DFT results

Al4NbTi [Amm2]
functional: r2SCAN meta-GGA
remark: doubtful: it includes the strain energy of another functional's geometry
formation enthalpy: -0.38 eV/atom

AsGa3P2 [Imm2]
functional: DFT (PBEsol)
formation enthalpy: -0.37 eV/atom

InGaAl2NAs3 [Amm2]
functional: MACE-MPA-0 (machine-learned potential)
formation enthalpy: -0.25 eV/atom

Pb4MoWCr2O12 [I4/mmm]
functional: DFT-LDA
remark: not the ground state
formation enthalpy: -1.98 eV/atom

N2NbTa [Cm]
functional: PET-OMAD-S (machine-learned potential)
formation enthalpy: -1.29 eV/atom

Sn2Pb3CGe4 [Imm2]
functional: DFT (PBEsol)
formation enthalpy: 0.49 eV/atom

TaVW2 [Pmmm]
functional: DFT (PBEsol)
formation enthalpy: -0.06 eV/atom

Al8Te4Se3S [P3m1]
functional: r2SCAN+D3(BJ)
formation enthalpy: -0.60 eV/atom

N5Nb4Zr [Immm]
functional: PET-MAD-S 1.6 (machine-learned potential)
formation enthalpy: -1.30 eV/atom

sodium telluride (Na2Te) [Pnma]
functional: DFT-LDA
remark: doubtful: it includes the strain energy of another functional's geometry
formation enthalpy: -0.89 eV/atom
lab value: Na2Te (Fm-3m): formation enthalpy = -84 kcal/mol, or -1.21 eV/atom (298 K)

AlAs2Ga2N [P3m1]
functional: r2SCAN meta-GGA
formation enthalpy: -0.36 eV/atom

CdHg3S3Te [Pmm2]
functional: r2SCAN meta-GGA
remark: doubtful: it includes the strain energy of another functional's geometry
formation enthalpy: -0.14 eV/atom